When orthorhombic Pr₂SiO₄Te is calculated with DFT (r2SCAN), the centroid of the Pr-projected phonon DOS is 127 1/cm, the centroid of the Si-projected phonon DOS is 574 1/cm, the centroid of the O-projected phonon DOS is 464 1/cm and the centroid of the Te-projected phonon DOS is 105 1/cm.
We ran DFT (r2SCAN) on xenotime-type HoAsO₄ and found that its centroid of the Ho-projected phonon DOS is 143 1/cm, its centroid of the As-projected phonon DOS is 344 1/cm and its centroid of the O-projected phonon DOS is 466 1/cm.
We ran DFT (r2SCAN) on monoclinic La₃Ni₄Ga₂ in C2/m and found that its centroid of the La-projected phonon DOS is 84 1/cm, its centroid of the Ni-projected phonon DOS is 134 1/cm and its centroid of the Ga-projected phonon DOS is 150 1/cm.
We ran r2SCAN+rVV10 on cubic Ag₃TaTe₄ in P4̄3m and found that its centroid of the Ag-projected phonon DOS is 97 1/cm, its centroid of the Ta-projected phonon DOS is 135 1/cm and its centroid of the Te-projected phonon DOS is 118 1/cm.
When Na4BaCl6 in Cmcm is calculated with r2SCAN+rVV10, the centroid of the Na-projected phonon DOS is 161 1/cm, the centroid of the Ba-projected phonon DOS is 86 1/cm and the centroid of the Cl-projected phonon DOS is 143 1/cm.
When monoclinic AuF in P2₁/m is calculated with r2SCAN+rVV10, the DOS-weighted average phonon frequency ω_av is 205 1/cm, the Debye characteristic temperature from the first moment of the phonon spectrum is 394 K, the largest gap in the phonon spectrum is 27 1/cm, the vibrational zero-point energy is 38.2 meV per atom and the specific heat c_v at 298 K is 0.208 J/(g K).
We ran DFT (r2SCAN) on SrAlTaO5 in C2/c and found that its centroid of the Sr-projected phonon DOS is 138 1/cm, its centroid of the Al-projected phonon DOS is 472 1/cm, its centroid of the Ta-projected phonon DOS is 182 1/cm and its centroid of the O-projected phonon DOS is 459 1/cm.
When cubic SnS₂ in Fd3̄m is calculated with DFT (r2SCAN), the centroid of the Sn-projected phonon DOS is 137 1/cm and the centroid of the S-projected phonon DOS is 246 1/cm.
We ran r2SCAN+rVV10 on triclinic BaAg₂SnTeS₃ in P1 and found that its centroid of the Ag-projected phonon DOS is 70 1/cm, its centroid of the Ba-projected phonon DOS is 75 1/cm, its centroid of the Sn-projected phonon DOS is 142 1/cm, its centroid of the Te-projected phonon DOS is 104 1/cm and its centroid of the S-projected phonon DOS is 214 1/cm.
We ran DFT (r2SCAN) on rhombohedral Hf₂CN in R3̄m and found that its centroid of the Hf-projected phonon DOS is 150 1/cm, its centroid of the C-projected phonon DOS is 598 1/cm and its centroid of the N-projected phonon DOS is 473 1/cm.
We ran r2SCAN+U on monoclinic Na₂Fe(SO₄)F₃ in P2₁/m and found that its centroid of the Na-projected phonon DOS is 164 1/cm, its centroid of the Fe-projected phonon DOS is 274 1/cm, its centroid of the S-projected phonon DOS is 680 1/cm, its centroid of the O-projected phonon DOS is 502 1/cm and its centroid of the F-projected phonon DOS is 289 1/cm.
We ran DFT (r2SCAN) on monoclinic Ag₂AlCr₂S₆ in C2/m and found that its centroid of the Ag-projected phonon DOS is 81 1/cm, its centroid of the Al-projected phonon DOS is 287 1/cm, its centroid of the Cr-projected phonon DOS is 222 1/cm and its centroid of the S-projected phonon DOS is 270 1/cm.
When rhombohedral HfP₂Se₆ in R3 is calculated with r2SCAN+rVV10, the centroid of the Hf-projected phonon DOS is 115 1/cm, the centroid of the P-projected phonon DOS is 379 1/cm and the centroid of the Se-projected phonon DOS is 140 1/cm.
We ran DFT (r2SCAN) on monoclinic BaZn(SeO₃)₂ in P2₁/c and found that its centroid of the Ba-projected phonon DOS is 91 1/cm, its centroid of the Zn-projected phonon DOS is 177 1/cm, its centroid of the Se-projected phonon DOS is 250 1/cm and its centroid of the O-projected phonon DOS is 415 1/cm.
We ran DFT (r2SCAN) on tetragonal Cs₃GeF₇ in P4/mbm and found that its centroid of the Cs-projected phonon DOS is 61 1/cm, its centroid of the Ge-projected phonon DOS is 309 1/cm and its centroid of the F-projected phonon DOS is 280 1/cm.
When Sc3PbC in Pm-3m is calculated with DFT (r2SCAN), the centroid of the Sc-projected phonon DOS is 216 1/cm, the centroid of the Pb-projected phonon DOS is 85 1/cm and the centroid of the C-projected phonon DOS is 489 1/cm.
We ran DFT (r2SCAN) on AgCuVO4 in Pnma and found that its centroid of the Ag-projected phonon DOS is 91 1/cm, its centroid of the Cu-projected phonon DOS is 186 1/cm, its centroid of the V-projected phonon DOS is 392 1/cm and its centroid of the O-projected phonon DOS is 415 1/cm.
When monoclinic Rb₂LiLa(BO₃)₂ in P2₁/c is calculated with DFT (r2SCAN), the centroid of the Rb-projected phonon DOS is 83 1/cm, the centroid of the Li-projected phonon DOS is 473 1/cm, the centroid of the La-projected phonon DOS is 139 1/cm, the centroid of the B-projected phonon DOS is 895 1/cm and the centroid of the O-projected phonon DOS is 439 1/cm.
When cubic HfAuGa in F4̄3m is calculated with DFT (r2SCAN), the centroid of the Hf-projected phonon DOS is 130 1/cm, the centroid of the Au-projected phonon DOS is 121 1/cm and the centroid of the Ga-projected phonon DOS is 161 1/cm.
When Mg2(SeO3)F2 in Pnma is calculated with DFT (r2SCAN), the centroid of the Mg-projected phonon DOS is 324 1/cm, the centroid of the Se-projected phonon DOS is 271 1/cm, the centroid of the O-projected phonon DOS is 462 1/cm and the centroid of the F-projected phonon DOS is 302 1/cm.
We ran DFT (r2SCAN) on monoclinic GaRuO₄ in P2₁/c and found that its centroid of the Ga-projected phonon DOS is 212 1/cm, its centroid of the Ru-projected phonon DOS is 265 1/cm and its centroid of the O-projected phonon DOS is 470 1/cm.
When orthorhombic TaNiS₅ in Cmcm is calculated with r2SCAN+rVV10, the centroid of the Ni-projected phonon DOS is 242 1/cm, the centroid of the Ta-projected phonon DOS is 151 1/cm and the centroid of the S-projected phonon DOS is 256 1/cm.
We ran DFT (r2SCAN) on beta-Na₂ThF₆ and found that its centroid of the Na-projected phonon DOS is 174 1/cm, its centroid of the Th-projected phonon DOS is 130 1/cm and its centroid of the F-projected phonon DOS is 267 1/cm.
When cubic Ba₂ScAsO₆ in Fm3̄m is calculated with DFT (r2SCAN), the centroid of the Ba-projected phonon DOS is 127 1/cm, the centroid of the Sc-projected phonon DOS is 262 1/cm, the centroid of the As-projected phonon DOS is 292 1/cm and the centroid of the O-projected phonon DOS is 407 1/cm.